* SnO2 (P42/mnm) with Ti on 6.25% of the Sn sites (1.7×10²¹ cm⁻³), periodic array of neutral dopants, at the undoped r2SCAN lattice, no spin-orbit coupling: TASK on r2SCAN geometries (remark: not checked against measurements) mean energy of the second-lowest Ti d level in the conduction band (above the valence band edge) 3.81 eV, bottom of the second-lowest Ti d level in the conduction band (above the valence band edge) 3.74 eV, top of the second-lowest Ti d level in the conduction band (above the valence band edge) 3.88 eV, filling of the second-lowest Ti d level in the conduction band 0.0 %, share on Ti of the second-lowest Ti d level in the conduction band 83 %